DFT results

## amorphous indium-gallium oxide (2:1 In:Ga), O atom (bonded to 3 In; 3.08 Å from the defect) at an O vacancy holding one H (charge +1; as H on metal; the missing O was bonded to 1 In and 2 Ga; nearest metals Ga at 2.1 Å, Ga at 2.5 Å, In at 3.1 Å, Ga at 3.2 Å and Ga at 3.6 Å)
r²SCAN results
remark: not checked against measurements; a learned potential made the glass; without the cell's charged background, about 0.2 eV higher per unit of positive charge; with the core hole its sign may differ
initial-state chemical shift of the O 1s binding energy from its mean in the defect-free film: -0.29 eV
defect-induced initial-state shift in the O 1s binding energy of the same atom: 0.09 eV

## amorphous InGaZnO_x (In/Ga/Zn molar ratio 1/1/4), O atom (bonded to 3 Zn; 3.76 Å from the defect) at an O vacancy (charge 0; the missing O was bonded to 1 In, 1 Ga and 2 Zn; nearest metals Ga at 1.6 Å, Zn at 1.7 Å, In at 2.4 Å, Zn at 2.6 Å and Zn at 3.3 Å)
r²SCAN results
remark: not checked against measurements; a learned potential made the glass; with the core hole its sign may differ
initial-state chemical shift of the O 1s binding energy from its mean in the defect-free film: -0.35 eV
defect-induced initial-state shift in the O 1s binding energy of the same atom: -0.06 eV

## amorphous InGaZnO4 (cooled at 3 K/ps), O atom (bonded to 2 In and 1 Ga; 3.30 Å from the defect) at an O vacancy (charge 0; the missing O was bonded to 1 In, 1 Ga and 2 Zn; nearest metals In at 1.5 Å, Ga at 1.8 Å, Zn at 2.2 Å, Zn at 2.7 Å and Ga at 3.5 Å)
r²SCAN results
remark: not checked against measurements; a learned potential made the glass; includes a lasting rearrangement of the glass; with the core hole its sign may differ
initial-state chemical shift of the O 1s binding energy from its mean in the defect-free film: -0.54 eV
defect-induced initial-state shift in the O 1s binding energy of the same atom: 0.10 eV

## amorphous Ga2O3, O atom (bonded to 3 Ga; 3.11 Å from the defect) at an O vacancy (charge 0; the missing O was bonded to 3 Ga; nearest metals Ga at 1.4 Å, Ga at 1.5 Å, Ga at 2.3 Å, Ga at 3.2 Å and Ga at 3.6 Å)
r²SCAN results
remark: not checked against measurements; a learned potential made the glass; with the core hole its sign may differ
initial-state chemical shift of the O 1s binding energy from its mean in the defect-free film: -0.68 eV
defect-induced initial-state shift in the O 1s binding energy of the same atom: -0.31 eV

## amorphous InGaZnO_x (In/Ga/Zn molar ratio 1/3/6), O atom (bonded to 1 Ga and 3 Zn; 3.48 Å from the defect) at interstitial H (charge +1; as a hydroxyl; nearest metals Ga at 2.4 Å, Zn at 2.4 Å, Ga at 2.6 Å, In at 2.9 Å and Ga at 3.1 Å)
r²SCAN results
remark: not checked against measurements; a learned potential made the glass; without the cell's charged background, about 0.2 eV higher per unit of positive charge; with the core hole its sign may differ
initial-state chemical shift of the O 1s binding energy from its mean in the defect-free film: 0.58 eV
defect-induced initial-state shift in the O 1s binding energy of the same atom: 0.13 eV

## amorphous InGaZnO_x (In/Ga/Zn molar ratio 4/2/3), O atom (bonded to 3 In and 1 Zn; 2.97 Å from the defect) at interstitial H (charge -1; as a hydroxyl; nearest metals Zn at 2.3 Å, Zn at 2.5 Å, Zn at 2.7 Å, In at 2.7 Å and In at 2.8 Å)
r²SCAN results
remark: not checked against measurements; a learned potential made the glass; it may ionize in a larger cell; metals trap two of the electrons, and in HSE06 such forms are almost never as stable as charge +1; without the cell's charged background, about 0.2 eV higher per unit of positive charge; with the core hole its sign may differ
initial-state chemical shift of the O 1s binding energy from its mean in the defect-free film: 0.34 eV
defect-induced initial-state shift in the O 1s binding energy of the same atom: -0.03 eV

## amorphous In-Zn oxide (In:Zn = 1:5), O atom (neighbours Zn at 2.03 Å (which has 4 O), In at 2.15 Å (5 O), In at 2.21 Å (5 O), In at 2.28 Å (6 O); 2.7 Å from the defect) at an O vacancy (charge 0; the missing O was bonded to 1 In and 3 Zn; nearest metals Zn at 1.7 Å, Zn at 1.8 Å, Zn at 2.1 Å, In at 2.2 Å and Zn at 2.9 Å)
r²SCAN results
remark: not checked against measurements; a learned potential made the glass; it may ionize in a larger cell; with the core hole its sign may differ
initial-state chemical shift of the O 1s binding energy from its mean in the defect-free film: 0.57 eV
defect-induced initial-state shift in the O 1s binding energy of the same atom: 0.47 eV

## amorphous indium-gallium oxide (1:1 In:Ga), O atom (bonded to 1 In and 2 Ga; 2.91 Å from the defect) at an O vacancy holding two H (charge 0; as two H on metals; the missing O was bonded to 2 In and 1 Ga; nearest metals Ga at 1.9 Å, In at 2.1 Å, In at 2.2 Å, Ga at 3.6 Å and In at 3.7 Å)
r²SCAN results
remark: not checked against measurements; a learned potential made the glass; with the core hole its sign may differ
initial-state chemical shift of the O 1s binding energy from its mean in the defect-free film: -0.24 eV
defect-induced initial-state shift in the O 1s binding energy of the same atom: -0.12 eV